the reaction CH3CH2I* → CH3CHI* + H* on Ir(111) precovered with 1.9 (EtCp) per nm² (1.61 nm² cell) was studied in harmonic transition-state theory on optB88-vdW//rev-vdW-DF2 (remark: the same calculation in rev-vdW-DF2 missed its lab check on clean surfaces' barriers; any barrier to entering the layer is left out; may be too fast, as any rise to the separated fragments isn't counted; a reactant or product has no intact minimum), where its log10 of the reaction probability per collision from the gas (300 °C, if the layer doesn't block it) equals -4.4. Within harmonic transition-state theory on optB88-vdW//rev-vdW-DF2, the reaction MoO2Br2* → MoO2Br* + Br* on Si-terminated tetragonal MoSi2(112) precovered with 16.9 Si per nm² (1.24 nm² cell) (remark: the same calculation in rev-vdW-DF2 missed its lab check on clean surfaces' barriers; the layer has a lower arrangement that the search missed; the surface itself rearranges; counts from the reactant's rearranged layer; the top may be too high, as its layer is in a higher form than the reactant's; may be too fast, as any rise to the separated fragments isn't counted) is found to have a log10 of the reaction probability per collision from the gas (300 °C) of 0.0. the reaction Al(CH3)2Cl* → Al(CH3)Cl* + CH3* on Al/Ir-terminated IrAl(110) precovered with 3.9 Al per nm² (1.02 nm² cell) was studied in harmonic transition-state theory on RPBE//rev-vdW-DF2 (remark: the saddle is mainly another motion than the bond's breaking; may be too fast, as any rise to the separated fragments isn't counted; further bonds break past the saddle), where its log10 of the reaction probability per collision from the gas (300 °C) equals -0.1. the reaction MoCp2Cl2* → MoCp2Cl* + Cl* on Mo(110) precovered with 9.1 NH per nm² (1.75 nm² cell) was studied in harmonic transition-state theory on RPBE//rev-vdW-DF2 (remark: the layer has a lower arrangement that the search missed; the layer rearranges into a higher form than its reference, and a lower one may exist; any barrier to entering the layer is left out; may be too fast, as any rise to the separated fragments isn't counted), where its log10 of the reaction probability per collision from the gas (300 °C, if the layer doesn't block it) equals -8.1. Within harmonic transition-state theory on r2SCAN+rVV10//rev-vdW-DF2, the reaction Cu(dmap)2* → Cu(dmap)* + dmap* on Al-terminated θ-CuAl2(001) precovered with 2.7 CH3CH(CH2)CH3 per nm² (1.83 nm² cell, dmap: 1-dimethylamino-2-propoxide) (remark: the same calculation in rev-vdW-DF2 missed its lab check on clean surfaces' barriers; the surface itself rearranges; the layer rearranges into a higher form than its reference, and a lower one may exist; the search may have missed a lower arrangement of the layer; any barrier to entering the layer is left out; may be too fast, as any rise to the separated fragments isn't counted) is found to have a log10 of the reaction probability per collision from the gas (300 °C, if the layer doesn't block it) of 0.0. the reaction HCOOH* → CHOH* + O* on Ru(10-15) precovered with 1.2 dmpd per nm² (1.69 nm² cell, dmpd: 2,4-dimethylpentadienyl) was studied in harmonic transition-state theory on rev-vdW-DF2 (remark: this method missed its lab check on clean surfaces' barriers; any barrier to entering the layer is left out), where its log10 of the reaction probability per collision from the gas (300 °C, if the layer doesn't block it) equals -0.5. Within harmonic transition-state theory on RPBE//rev-vdW-DF2, the reaction RuCp2* → Ru(cyclo[CCHCHCHCH])(Cp)* + H* on Al-terminated RuAl(100) precovered with 2.5 (Cp) per nm² (1.61 nm² cell) (remark: the saddle has no imaginary mode on a rigid slab; the barrier may be too low, as DFT didn't follow the whole path; DFT didn't follow the whole path; may be too fast, as any rise to the separated fragments isn't counted) is found to have a log10 of the reaction probability per collision from the gas (300 °C, if the layer doesn't block it) of -31.1. the dissociation Si3H8* → SiH3SiHSiH3* + H* on the mixed Ru/Si-terminated RuSi(110) surface (CsCl structure) precovered with 2.1 tmm per nm² (0.97 nm² cell, tmm: trimethylenemethane) was studied in harmonic transition-state theory on RPBE//rev-vdW-DF2 (remark: the barrier may be far too high, as the path may not begin at the reactant's lowest pose), where its log10 of the reaction probability per collision from the gas (300 °C, if the layer doesn't block it) equals -0.4.